DFT results

crystal & space group & method & result \\
\hline
Cu12Sb4S13 & I-43m & r2SCAN meta-GGA & Cu–S nearest-neighbor distance 2.24 Å; Sb–S nearest-neighbor distance 2.46 Å \\
As1 Ca3 N1 & Pnma, #62 & r2SCAN meta-GGA & Ca–N nearest-neighbor distance 2.39 Å; Ca–As nearest-neighbor distance 3.06 Å \\
Ca1 Cu1 P1 & P6$_3$/mmc, #194 & r2SCAN meta-GGA & Cu–P nearest-neighbor distance 2.32 Å; Ca–Cu nearest-neighbor distance 3.04 Å \\
B21 Cs1 Na8 O36 & I$\bar{4}$, #82 & r2SCAN meta-GGA & B–O nearest-neighbor distance 1.34 Å; Na–O nearest-neighbor distance 2.27 Å; Cs–O nearest-neighbor distance 3.52 Å \\
BiZnF6 & P-31c & r2SCAN meta-GGA & Zn–F nearest-neighbor distance 2.00 Å; Bi–F nearest-neighbor distance 2.15 Å \\
Mo1 O7 Y3 & C222$_1$, #20 & r2SCAN+U & Mo–O nearest-neighbor distance 1.92 Å; Y–O nearest-neighbor distance 2.20 Å \\
cubic SrMn$_7$O$_{12}$ & - & r2SCAN meta-GGA & Mn–O nearest-neighbor distance 1.93 Å; Sr–O nearest-neighbor distance 2.66 Å \\
3R β-CuSCN & R3m, #160 & r2SCAN meta-GGA & C–N nearest-neighbor distance 1.16 Å; C–S nearest-neighbor distance 1.66 Å; Cu–N nearest-neighbor distance 1.88 Å \\
O7 Sc5 & C2/m, #12 & r2SCAN meta-GGA & Sc–O nearest-neighbor distance 2.06 Å \\
In2 S3 & R$\bar{3}$c, #167 & r2SCAN meta-GGA & In–S nearest-neighbor distance 2.57 Å \\
Ca6RhPt & Amm2 & r2SCAN+rVV10 & Ca–Rh nearest-neighbor distance 2.87 Å; Ca–Pt nearest-neighbor distance 2.90 Å \\
Hf1 Se1 Si1 & P4/nmm, #129 & r2SCAN+rVV10 & minimum Si–Si interatomic distance 2.54 Å; Hf–Se nearest-neighbor distance 2.74 Å \\